DFT results

crystal	space group	functional	formation energy referenced to the Cmcm phases of MgTi2O5 and MgSn2O5 [meV per atom]
orthorhombic MgTiSnO5	Cmc2_1	LDA	31.25